Computed values

Within r²SCAN+rVV10, C$_{8}$H$_{6}$N$_{2}$S$_{3}$ (space group P2$_{1}$/c) is found to have an enthalpy of formation of 0.00 eV/atom.
Within r²SCAN+U, GaCrAsO$_{6}$ (space group P4$_{2}$nm) is found to have an enthalpy of formation of -1.82 eV/atom.
Within DFT-r2SCAN, TaCuAu$_{2}$ (space group P4mm) is found to have an enthalpy of formation of -0.01 eV/atom.
Within r²SCAN+rVV10, Rb$_{2}$(SH)I (space group P2$_{1}$/m) is found to have an enthalpy of formation of -1.23 eV/atom.
Sr$_{2}$IrAuC (space group P4/mmm) was studied in DFT-r2SCAN, where its enthalpy of formation equals -0.47 eV/atom.
Within DFT-r2SCAN, LiBaAlAs$_{2}$ (space group C2/m) is found to have an enthalpy of formation of -1.04 eV/atom.
Zr$_{3}$Bi (space group P2$_{1}$/m) was studied in DFT-r2SCAN, where its enthalpy of formation equals -0.27 eV/atom.
Within DFT-r2SCAN, CoRuIr$_{4}$ (space group Cmc2$_{1}$) is found to have an enthalpy of formation of 0.02 eV/atom.
KYPaS$_{4}$ (space group Imma) was studied in r²SCAN+rVV10, where its enthalpy of formation equals -1.98 eV/atom.
Within r²SCAN+rVV10, C$_{8}$H$_{12}$N$_{2}$O$_{6}$ (space group P2$_{1}$) is found to have an enthalpy of formation of -0.53 eV/atom.
Within r²SCAN+U, Fe$_{2}$V$_{3}$P$_{6}$O$_{24}$Te (space group P1) is found to have an enthalpy of formation of -2.28 eV/atom.
Within DFT-r2SCAN, W$_{2}$Cr$_{3}$Si (space group R$\bar{3}$m) is found to have an enthalpy of formation of -0.03 eV/atom.
Y$_{12}$Fe$_{6}$Al (space group Im$\bar{3}$) was studied in DFT-r2SCAN, where its enthalpy of formation equals 0.03 eV/atom.
Within DFT-r2SCAN, K$_{3}$Ho$_{2}$YO$_{6}$ (space group C2/m) is found to have an enthalpy of formation of -3.04 eV/atom.
Within r²SCAN+U+rVV10, Rb$_{2}$NiMnBr$_{6}$ (space group Fm$\bar{3}$m) is found to have an enthalpy of formation of -1.36 eV/atom.
Within DFT-r2SCAN, SrIrIn (space group Pnma) is found to have an enthalpy of formation of -0.45 eV/atom.
Within r²SCAN+rVV10, C$_{15}$H$_{13}$F$_{2}$NO$_{4}$ (space group P$\bar{1}$) is found to have an enthalpy of formation of -0.37 eV/atom.
Within DFT-r2SCAN, RbLiCu2(SO4)2(OH)·H2O (space group Cm) is found to have an enthalpy of formation of -1.39 eV/atom.
CsPaCl$_{6}$ (space group F$\bar{4}$3m) was studied in r²SCAN+rVV10, where its enthalpy of formation equals -2.28 eV/atom.
La$_{2}$Pa$_{2}$Se$_{7}$ (space group Imm2) was studied in r²SCAN+rVV10, where its enthalpy of formation equals -1.96 eV/atom.
Within DFT-r2SCAN, Gd$_{2}$AgHg (space group Fm$\bar{3}$m) is found to have an enthalpy of formation of -0.39 eV/atom.
KSrPS$_{4}$ (space group Pnma) was studied in r²SCAN+rVV10, where its enthalpy of formation equals -1.37 eV/atom.
Within DFT-r2SCAN, LaFe$_{2}$SiP (space group I4mm) is found to have an enthalpy of formation of -0.69 eV/atom.
YAu$_{4}$Sn$_{2}$ (space group R$\bar{3}$m) was studied in DFT-r2SCAN, where its enthalpy of formation equals -0.40 eV/atom.